ZrSnPtS₆ in P3m1, +1% biaxial strain in the (0001) plane | HSE06+D3 | computed smallest direct gap 2.015 eV | energy relative to the unstrained cell 2.426 meV/atom | mean in-plane stress, positive in tension 1.835 GPa
CaTiPb₂O₆ in P4mm, -0.75% biaxial strain in the (001) plane | GGA-PBEsol | computed smallest direct gap 1.868 eV
Li₆UO₆ in R3̄m, +3% biaxial strain in the (0001) plane, other dimensions held | HSE06 | computed smallest direct gap 4.039 eV
stannite Cu₂CdGeSe₄ in I4̄2m, +2.4% uniaxial strain along [110] | r²SCAN (remark: doubtful: the gap is so narrow that the bands may be crossed or inverted) | computed smallest direct gap 0.090 eV [expt.: unstrained Cu2CdGeSe4 (α, stannite type, I-42m): band gap = 1.2 eV]
Ag₃InAl₂Se₆ in I4̄ | B3PW91 | computed smallest direct gap 2.010 eV
SnBr₂I₂ in C2/c, at 1 GPa | MS1 | computed smallest direct gap 2.333 eV
In₂HfBr₂I₄ in C2/m, +3% biaxial strain in the (100) plane | GGA-PBEsol | computed smallest direct gap 2.021 eV
WMoSSe₃ in Pm, +1.6% uniaxial strain along [010] | rev-vdW-DF2 | computed smallest direct gap 1.203 eV
Cu4CdHgBr8 in Amm2 | ωB97X | computed smallest direct gap 6.293 eV | median energy of the optical transitions 13.64 eV
Cd₄ZnSeTe₄ in I4̄m2 | GGA-PBEsol | computed smallest direct gap 0.586 eV
Na₂GeN₂ in C2/m | HSE06 | computed smallest direct gap 1.702 eV
C17H15NO4 in P1 | DSH | computed smallest direct gap 5.106 eV